Computed values

Calculations on TaCoSr2O6 (space group Fm-3m, #225) with TASK yield a computed band gap of 1.45 eV.

With DD-r2SCANH, we obtain for Bi2Si2O7 (space group C2/m, #12) a computed band gap of 4.31 eV.

Calculations on Si3C2Ge (space group Cm) (+1.5% biaxial strain in the (001) plane, other dimensions held) with DFT-LDA yield a computed band gap of 0.00 eV.

Calculations on MnMgRb2F6 (space group Fm-3m, #225) (spin-paired calculation) with DFT (PBEsol) yield a computed band gap of 0.00 eV.

Calculations on Bi4Sr4K2RbCs (space group I4mm, #107) ((001)-plane biaxial strain: +1.6%) with HSE06 hybrid DFT yield a computed band gap of 1.05 eV.

Calculations on Mg2SnSiAs4 (space group I-4) with r2SCAN meta-GGA yield a computed band gap of 1.55 eV.

With DFT-LDA, we obtain for Sn3Zr2S4Se6 (space group P3m1, #156) a computed band gap of 0.21 eV.

With HSE06 hybrid DFT, we obtain for NiPtMn2N (space group P4/mmm, #123) (at a pressure of 10 GPa) a computed band gap of 0.00 eV.

Calculations on Pd4NiIr (space group Amm2, #38) with r2SCAN meta-GGA yield a computed band gap of 0.00 eV.

Calculations on C18H4Cl4As4S4 (space group P-1, #2) with HSE06+D3 (remark: doubtful: the cells may differ in a second way, such as a distortion that only some of them made, so their differences needn't come from the stated change) yield a computed band gap of 1.56 eV.

Calculations on TiZrS4 (space group P2/m, #10) ((100)-plane biaxial strain: -1.5%) with rev-vdW-DF2 (remark: doubtful: the gap is so narrow that the bands may be crossed or inverted) yield a computed band gap of 0.04 eV.

With GW (G0W0 from r2SCAN), we obtain for orthorhombic molybdenum hexafluoride (uniaxial strain ∥ [001]: +1.5%) a computed band gap of 7.63 eV.

With vdW-DF-C09, we obtain for gallium niobate (space group C2/m, #12) a computed band gap of 3.54 eV.

With PBEsol+DMFT, we obtain for BaLaFeTaO6 (space group I-4) (-2.4% uniaxial strain along [100], other dimensions held) a computed band gap of 1.84 eV.

Calculations on Hf2Si3C5 (space group I-4m2) with DFT (PBEsol) yield a computed band gap of 0.00 eV.

Calculations on Zn5Hg3S6Se2 (space group P3m1, #156) ((0001)-plane biaxial strain: +0.8%) with optPBE-vdW yield a computed band gap of 0.00 eV.